First-principles data

IGZO [P2/m, monoclinic], point defect S_O, ordered cation arrangement, at the O site with 1 Ga and 3 In nearest neighbours, mean distance 2.15 Å, net magnetization 1 μB in charge state +5 and 0 μB in charge state +4, metastable structure in charge state +4
functional: HISS
remark: it has rearranged away from the named sites; one charge is never the lowest (negative U); an unsure charge correction; this method missed its lab check
(5+/4+) defect level above the top of the valence band: 0.76 eV
(5+/4+) defect level below the bottom of the conduction band: 3.28 eV

Ir atom dissolved interstitially in amorphous Ni55W45, relaxed from the largest voids, site-averaged
functional: DFT (r2SCAN)
remark: not checked against measurements; a learned potential made the glass
solution energy relative to bulk Ir: -0.44 eV
saddle-point energy of the lowest-barrier hop relative to bulk Ir: 1.81 eV

gaseous Ru(EtCp), name: (ethylcyclopentadienyl)ruthenium
functional: ωB97M-V//ωB97X-D3(BJ)
electronic energy of the quartet relative to the doublet: 0.29 eV

zinc oxide, In_Zn-Sn_Zn, net charge +1 e
functional: DFT (r2SCAN)
remark: such values missed their lab check, which had only other elements
initial-state ΔBE(Zn 2p) vs. defect-free crystal (single atom at r = 2.8 Å from defect center): 0.69 eV
initial-state ΔBE(Zn 2p) vs. defect-free crystal (single atom at r = 2.9 Å from defect center): 0.72 eV
initial-state ΔBE(Zn 2p) vs. defect-free crystal (single atom at r = 3.6 Å from defect center): 0.44 eV
initial-state ΔBE(Zn 2p) vs. defect-free crystal (single atom at r = 3.7 Å from defect center): 0.54 eV
initial-state ΔBE(Zn 2p) vs. defect-free crystal (single atom at r = 4.3 Å from defect center): 0.44 eV